Computed values

r2SCAN gives ZnIn$_8$Bi$_2$ [Immm] a plasma energy ħω_p of 5.58 eV, an rms electron group velocity at E$_F$ of 8.54 ×10⁵ m/s, a ρ·λ of 14.3 ×10⁻¹⁶ Ω m², a lowest plasma frequency ω$_p$ of 5.29 eV, a maximum plasma frequency of 5.83 eV and a product of resistivity and electron mean free path along the most favourable axis of 13.2 ×10⁻¹⁶ Ω m².

r2SCAN predicts that Ag$_5$In [C2/m] has a plasma energy ħω_p of 8.04 eV, an rms electron group velocity at E$_F$ of 13.0 ×10⁵ m/s, a ρ·λ of 10.2 ×10⁻¹⁶ Ω m², a lowest plasma frequency ω$_p$ of 7.81 eV, a maximum plasma frequency of 8.37 eV and a product of resistivity and electron mean free path along the most favourable axis of 9.59 ×10⁻¹⁶ Ω m².

r2SCAN gives Mg$_5$Ag [P-62m] a plasma energy ħω_p of 5.84 eV, an rms electron group velocity at E$_F$ of 10.0 ×10⁵ m/s, a ρ·λ of 15.2 ×10⁻¹⁶ Ω m², a lowest plasma frequency ω$_p$ of 5.47 eV, a maximum plasma frequency of 6.52 eV and a product of resistivity and electron mean free path along the most favourable axis of 12.8 ×10⁻¹⁶ Ω m².

r2SCAN gives Ca$_6$As$_2$NS [P2$_1$/c] a plasma energy ħω_p of 0.83 eV, an rms electron group velocity at E$_F$ of 1.79 ×10⁵ m/s, a ρ·λ of 139 ×10⁻¹⁶ Ω m², a lowest plasma frequency ω$_p$ of 0.75 eV, a maximum plasma frequency of 0.94 eV and a product of resistivity and electron mean free path along the most favourable axis of 103 ×10⁻¹⁶ Ω m².